Computed values

- stannite Cu2CdSiTe4 in I-42m, +1.2% biaxial strain in the (110) plane: HSE06 atomic volume 28.6 Å³ per atom
- Cu21Ir2Ag in P2/m: HSE06 atomic volume 12.4 Å³ per atom
- CaSiF6 in R-3: r2SCAN (remark: doubtful: it relaxed to a cell whose proportions differ from the given one's by over 8%) atomic volume 13.2 Å³ per atom
- Pb3Si in Pmma: MACE-MPA-0 (machine-learned potential) atomic volume 36.1 Å³ per atom
- Zn7SrO8 in P3m1: PBEsol atomic volume 12.7 Å³ per atom
- Rh2CoTe2Se2 in Imma: r2SCAN atomic volume 20.4 Å³ per atom
- CoMg3O6 in R-3: r2SCAN atomic volume 10.0 Å³ per atom
- Cu2Au7 in C2/m: r2SCAN atomic volume 16.3 Å³ per atom